## monoclinic Ba8Au2AgP (P2/m, no. 10), N_i^{0} defect, vs. pure elements, 24 atoms/cell
PBEsol results
formation energy E_f: -0.7 eV